r2SCAN+U predicts that NiF3 (R-3) has a density of 4.48 g/cm³ and an energy above competing phases of -97 meV/atom. DFT (r2SCAN) gives Ru3Al2B2 (Cmmm) a density of 8.08 g/cm³, an energy above competing phases of 81 meV/atom, a cohesive energy of 6.01 eV/atom and a states at Fermi level of 0.35 per eV per atom. r2SCAN+rVV10 gives β-SrBr2 (Fm-3m) a density of 4.14 g/cm³, an energy above competing phases of 19 meV/atom and a cohesive energy of 4.04 eV/atom. As measured, SrBr2 (P4/n) has a density of 4.216 g/cm³ (297 K) and a cohesive energy of 3.83 eV per atom (heats of formation). DFT (r2SCAN) predicts that InGa2AsTe3 (Cm) has a density of 5.51 g/cm³, an energy above competing phases of 41 meV/atom and a cohesive energy of 2.93 eV/atom. r2SCAN+rVV10 gives Rb2KPtH3 (P4/mmm) a density of 4.23 g/cm³, an energy above competing phases of 50 meV/atom and a cohesive energy of 2.56 eV/atom. vdW-DF-cx predicts that Ge5Te4I2 (C2) has a density of 5.92 g/cm³ and an energy above competing phases of 15 meV/atom. DFT (r2SCAN) gives Rb6Cd8O11 (P21/c) a density of 5.57 g/cm³, an energy above competing phases of 6 meV/atom and a cohesive energy of 3.02 eV/atom. DFT (r2SCAN) predicts that Os2NbGa (Fm-3m) has a density of 15.10 g/cm³, a cohesive energy of 6.69 eV/atom and a states at Fermi level of 0.065 per eV per atom. DFT (r2SCAN) predicts that NaAs (P212121) has a density of 3.37 g/cm³, an energy above competing phases of -23 meV/atom and a cohesive energy of 2.49 eV/atom. DFT (r2SCAN) gives NaLi4N (R-3m) a density of 0.99 g/cm³, an energy above competing phases of 32 meV/atom, a cohesive energy of 2.29 eV/atom and a states at Fermi level of 0.21 per eV per atom. r2SCAN+rVV10 predicts that hexagonal Na3Sb has a density of 2.75 g/cm³, an energy above competing phases of -84 meV/atom and a cohesive energy of 2.11 eV/atom. Experiment gives Na3Sb (P63/mmc) a density of 2.67 g/cm³ (hexagonal, calculated density). optB86b-vdW gives AgAuBr4 (I4/mcm) a density of 6.36 g/cm³ and an energy above competing phases of 69 meV/atom. DFT (r2SCAN) gives LiSrInN2 (P2/m) a density of 5.37 g/cm³, an energy above competing phases of 55 meV/atom and a cohesive energy of 3.58 eV/atom. r2SCAN+rVV10 predicts that LiBeF3 (R-3) has a density of 1.47 g/cm³, an energy above competing phases of 68 meV/atom and a cohesive energy of 4.98 eV/atom. r2SCAN+rVV10 gives Li4OsH6 (R-3c) a density of 3.90 g/cm³, an energy above competing phases of -49 meV/atom and a cohesive energy of 3.11 eV/atom. DFT (LDA) predicts that NaCa2N (P63/mmc) has a density of 1.97 g/cm³ and a states at Fermi level of 0.35 per eV per atom. DFT-PBEsol predicts that Pb3Zn17S17 (P3m1) has a density of 5.02 g/cm³ and a states at Fermi level of 0.04 per eV per atom. DFT (r2SCAN) predicts that CaZnSn2P4 (I-4) has a density of 3.76 g/cm³, an energy above competing phases of 144 meV/atom and a cohesive energy of 3.31 eV/atom. DFT (r2SCAN) predicts that Nd3Dy(BO3)4 (Pm) has a density of 6.02 g/cm³ and an energy above competing phases of 19 meV/atom. DFT (r2SCAN) predicts that Zr3Cu4Si2 (P-62m) has a density of 7.00 g/cm³, an energy above competing phases of -13 meV/atom, a cohesive energy of 5.23 eV/atom and a states at Fermi level of 0.37 per eV per atom. r2SCAN+D4 gives TaI3F6 (P1) a density of 4.50 g/cm³. DFT (r2SCAN) predicts that CeRuRh (Imma) has a density of 10.72 g/cm³, an energy above competing phases of 40 meV/atom, a cohesive energy of 5.74 eV/atom and a states at Fermi level of 1.26 per eV per atom. DFT (r2SCAN) gives Ba2Bi2O5 (P21/c) a density of 7.56 g/cm³, an energy above competing phases of -21 meV/atom and a cohesive energy of 4.63 eV/atom. r2SCAN+rVV10 predicts that K2SiTe3 (C2/m) has a density of 3.60 g/cm³ and a cohesive energy of 3.12 eV/atom.